r²SCAN+rVV10 predicts that GeSb2S4 (space group R3m) (at 6 GPa) has a wavenumber of the lowest-lying optical phonon at the Brillouin zone centre (negative if imaginary) of 59.16 cm⁻¹.
revPBE predicts that RuCa2O4 (space group Cmce, No. 64) (remark: doubtful: it includes the strain energy of another functional's geometry) has an E_form of -1.93 eV/atom.
PBEsol gives ReWO6 (space group P4/mmm, No. 123) (at 3 GPa) a change in cell volume of -1.142 %.
HSE06 gives AgSbSe2 (space group P3m1) (at 4 GPa) a computed VBM–CBM gap of 0.47 eV. As measured, AgSbSe2 (Fm-3m) at ambient pressure has a band gap of 0.58 eV (298 K).
SevenNet-0 (machine-learned potential) predicts that AlCu (space group P4/mmm, No. 123) (on the lattice of TiAl) (remark: without LO-TO splitting) has a maximum zone-center phonon frequency (no LO-TO splitting) of 96 cm⁻¹.
SevenNet-0 (machine-learned potential) predicts that YLa3O6 (space group R-3, No. 148) has an E_form of -3.51 eV/atom.
LDA predicts that AlNbO4 (space group P-4m2) has a V/N of 9.5 Å3/atom.
PET-MAD-S 1.6 (machine-learned potential) predicts that WC-type NbN (space group P-6m2, No. 187) has an E_form of -1.37 eV/atom. Experiment gives NbN (hexagonal) a formation enthalpy of -56.8 kcal/mol.